According to r2SCAN, a freestanding 2.96 nm (111) film of elemental tantalum (space group Im-3m, no. 229) (decomposed using atomic-sphere projections, conduction along [10-1] at 300 K, film of 31 atomic planes) (remark: magnetic here, unlike the bulk, perhaps spuriously; functionals differ widely on its moments) has a relative contribution of atomic layer 1 from the top to the ballistic conductance of 2.7 %, a relative contribution of atomic layer 2 from the top to the ballistic conductance of 2.6 %, a relative contribution of atomic layer 3 from the top to the ballistic conductance of 1.9 %, a relative contribution of atomic layer 4 from the top to the ballistic conductance of 2.9 %, a relative contribution of atomic layer 5 from the top to the ballistic conductance of 2.8 % and a relative contribution of atomic layer 6 from the top to the ballistic conductance of 3.0 %.
At the r2SCAN level, a freestanding 2.83 nm (001) film of intermetallic Os<sub>2</sub>Al<sub>3</sub> (space group I4/mmm, no. 139) (atomic layers: 20, termination: Al on Os (both surfaces), as-cut outer layer spacing: 1.26 Å, temperature: 300 K, current direction: [010], projection: atomic spheres) shows a layer-resolved ballistic conductance fraction (layer 1 from the top, Al plane) of 0.7 %, a layer-resolved ballistic conductance fraction (layer 2 from the top, Os plane) of 10.9 %, a layer-resolved ballistic conductance fraction (layer 3 from the top, Al plane) of 0.3 %, a layer-resolved ballistic conductance fraction (layer 4 from the top, Os plane) of 9.0 %, a layer-resolved ballistic conductance fraction (layer 5 from the top, Al plane) of 1.1 % and a layer-resolved ballistic conductance fraction (layer 6 from the top, Al plane) of 0.7 %.
At the r2SCAN level, a free-standing 0.68 nm thick (112) film of NbAs (space group I41md) (6 atomic layers, unlike faces with the top one Nb-terminated, with 3.2 O atoms/nm² adsorbed in an ordered layer on the top face, 300 K, current along [1-10], by projection on atomic spheres) (remark: magnetic here, unlike the bulk, perhaps spuriously; functionals differ widely on its moments; very sensitive to the Fermi level) shows a layer-resolved ballistic conductance fraction (layer 6 from the top, As plane) of 3.8 %.
At the r2SCAN level, an unsupported Ø 1.04 nm nanowire with [110] axial orientation, made of tantalum(IV) carbide (space group Fm-3m, no. 225) (24-atom Ta<sub>12</sub>C<sub>12</sub> repeat unit, axial transport at 300 K, atomic-sphere projection) (remark: another spin state competes) shows a relative contribution of under-coordinated atoms to the ballistic conductance of 78.0 %.
According to r2SCAN, a freestanding 1.75 nm (100) film of cobalt monosilicide (space group P2<sub>1</sub>3, no. 198) (32 at. layers, each face Co/Si-term. and cut 0.87 Å above next Co/Si layer, ordered N(ads) on top face, 5.2 at./nm², T = 300 K, I ∥ higher-conductance in-plane <100>, atomic-sphere-projected) (remark: magnetic here, unlike the bulk, perhaps spuriously; functionals differ widely on its moments) has a ballistic conductance projected onto the N adsorbate, normalized to the total of 1.0 %, a layer-resolved ballistic conductance fraction (layer 1 from the top, Co plane) of 4.2 %, a layer-resolved ballistic conductance fraction (layer 2 from the top, Si plane) of 0.3 %, a layer-resolved ballistic conductance fraction (layer 3 from the top, Si plane) of 0.4 %, a layer-resolved ballistic conductance fraction (layer 4 from the top, Co plane) of 6.6 % and a layer-resolved ballistic conductance fraction (layer 5 from the top, Co plane) of 6.6 %.
According to r2SCAN, a free-standing 1.22 nm thick (100) film of PtAl (space group P213) (10 atomic layers, both faces Al/Pt-terminated and cut 0.92 Å above the next Al/Pt layer, with 4.2 O atoms/nm² adsorbed in an ordered layer on the top face, 300 K, current along the more conductive in-plane <100> axis, by projection on atomic spheres) has a ballistic conductance projected onto the O adsorbate, normalized to the total of 3.0 %, a fraction of the ballistic conductance carried by layer 1 from the top (Al/Pt) of 11.0 %, a fraction of the ballistic conductance carried by layer 2 from the top (Al/Pt) of 10.7 %, a fraction of the ballistic conductance carried by layer 3 from the top (Al/Pt) of 9.9 %, a fraction of the ballistic conductance carried by layer 4 from the top (Al/Pt) of 10.0 % and a fraction of the ballistic conductance carried by layer 5 from the top (Al/Pt) of 8.4 %.
At the r2SCAN level, a freestanding 2.87 nm (100) film of intermetallic ScAl (space group Pm-3m, no. 221) (thickness 17 atomic layers, two Al-terminated surfaces, T = 300 K, I ∥ [010], resolved by atomic-sphere weights) shows a layer-resolved ballistic conductance fraction (layer 1 from the top, Al plane) of 1.9 %, a layer-resolved ballistic conductance fraction (layer 2 from the top, Sc plane) of 11.4 %, a layer-resolved ballistic conductance fraction (layer 3 from the top, Al plane) of 1.1 %, a layer-resolved ballistic conductance fraction (layer 4 from the top, Sc plane) of 11.2 %, a layer-resolved ballistic conductance fraction (layer 5 from the top, Al plane) of 1.1 % and a layer-resolved ballistic conductance fraction (layer 6 from the top, Sc plane) of 11.5 %.
At the r2SCAN level, a freestanding 1.25 nm (0001) film of dipalladium silicide (space group P-62m, no. 189) (7-atomic-layer slab, Pd/Si-terminated on both sides with an as-cut spacing of 1.75 Å to the next Pd/Si layer, transport along [11-20] at 300 K, projected onto atomic spheres) shows a fraction of the ballistic conductance carried by layer 1 from the top (Pd/Si) of 15.9 %, a fraction of the ballistic conductance carried by layer 2 from the top (Pd/Si) of 13.1 %, a fraction of the ballistic conductance carried by layer 3 from the top (Pd/Si) of 15.3 %, a fraction of the ballistic conductance carried by layer 4 from the top (Pd/Si) of 11.5 %, a fraction of the ballistic conductance carried by layer 5 from the top (Pd/Si) of 15.3 % and a fraction of the ballistic conductance carried by layer 6 from the top (Pd/Si) of 13.0 %.
According to r2SCAN, a freestanding 1.14 nm (001) film of tantalum monophosphide (space group I4<sub>1</sub>md, no. 109) (asymmetrically terminated, 8 atomic layers with Ta topmost, top-side adsorbate: Cl (ordered, 9 atoms/nm²), temperature 300 K, transport axis: in-plane <100> with the larger conductance, atomic-sphere-projected) has a layer-resolved ballistic conductance fraction (layer 6 from the top, P plane) of 1.9 %, a layer-resolved ballistic conductance fraction (layer 7 from the top, Ta plane) of 12.3 % and a layer-resolved ballistic conductance fraction (layer 8 from the top, P plane) of 8.6 %.
According to r2SCAN, a freestanding 2.97 nm (110) film of intermetallic OsAl (space group Pm-3m, no. 221) (decomposed using atomic-sphere projections, conduction along [001] at 300 K, film of 14 atomic planes) has a fraction of the ballistic conductance carried by layer 1 from the top (Al/Os) of 8.7 %, a fraction of the ballistic conductance carried by layer 2 from the top (Al/Os) of 7.5 %, a fraction of the ballistic conductance carried by layer 3 from the top (Al/Os) of 6.1 %, a fraction of the ballistic conductance carried by layer 4 from the top (Al/Os) of 6.8 %, a fraction of the ballistic conductance carried by layer 5 from the top (Al/Os) of 7.1 % and a fraction of the ballistic conductance carried by layer 6 from the top (Al/Os) of 6.9 %.
At the r2SCAN level, a free-standing 0.61 nm diameter [10-10] nanowire of Ni2Al3 (space group P-3m1) (15 atoms per repeat, as Al9Ni6, 300 K, current along the wire, by projection on atomic spheres) shows a relative contribution of under-coordinated atoms to the ballistic conductance of 98.0 %.
At the r2SCAN level, a free-standing 1.04 nm thick (100) film of RuAl (space group Pm-3m) (7 atomic layers, both faces Al-terminated, with 5.6 H atoms/nm² adsorbed in an ordered layer on the top face, 300 K, current along [010], by projection on atomic spheres) shows a layer-resolved ballistic conductance fraction (layer 7 from the top, Al plane) of 1.0 %.